[HSE] hexagonal La2O3 in P-3m1, Y on La's site, with the pure elements as reservoirs (remark: a hybrid suits this metal reservoir poorly; not checked against measurements): energy of defect formation with the Fermi level at the gap centre = -0.11 eV, equilibrium charge state for a mid-gap Fermi level = 0.00 e, formation energy at the VBM for charge state 0 = -0.11 eV
[r2SCAN with HSE06 band edges] rhombohedral perovskite lanthanum aluminum oxide, Sb on the La site (Sb_La), with the pure elements as reservoirs (remark: not checked against measurements): energy of defect formation with the Fermi level at the gap centre = 7.56 eV, equilibrium charge state for a mid-gap Fermi level = 0.00 e
[r2SCAN+rVV10 with HSE06 band edges] trigonal tellurium in P3₁21, no. 152, substitutional Sb dopant (Sb_Te), with the pure elements as reservoirs (remark: an unsure finite-size correction; not checked against measurements): energy of defect formation with the Fermi level at the gap centre = 0.14 eV, equilibrium charge state for a mid-gap Fermi level = -1 e
[r2SCAN with HSE06 band edges] hafnon (hafnium orthosilicate), Ti on the Si site (Ti_Si), with the pure elements as reservoirs (remark: not checked against measurements): energy of defect formation with the Fermi level at the gap centre = 0.23 eV, equilibrium charge state for a mid-gap Fermi level = 0.00 e
[rev-vdW-DF2 with HSE06 band edges] ceria (cerium(IV) oxide), As interstitial (Asᵢ), with the pure elements as reservoirs (remark: a lower state may be missing; not checked against measurements): energy of defect formation with the Fermi level at the gap centre = 2.57 eV, equilibrium charge state for a mid-gap Fermi level = 3 e
[rev-vdW-DF2 with HSE06 band edges] cubic boron nitride, Ru on the B site (Ru_B), with the pure elements as reservoirs (remark: not converged with the cell's size; not checked against measurements): energy of defect formation with the Fermi level at the gap centre = 10.66 eV, equilibrium charge state for a mid-gap Fermi level = 1 e
[rev-vdW-DF2 with HSE06 band edges] 2H-molybdenum(IV) selenide, C on the Mo site (C_Mo), with the pure elements as reservoirs (remark: not checked against measurements): energy of defect formation with the Fermi level at the gap centre = 6.93 eV, equilibrium charge state for a mid-gap Fermi level = -1 e
[r2SCAN+rVV10 with HSE06 band edges] α-stannous oxide in P4/nmm, no. 129, B on the Sn site (B_Sn), with the pure elements as reservoirs (remark: an unsure finite-size correction; not checked against measurements): energy of defect formation with the Fermi level at the gap centre = -0.31 eV, equilibrium charge state for a mid-gap Fermi level = 1 e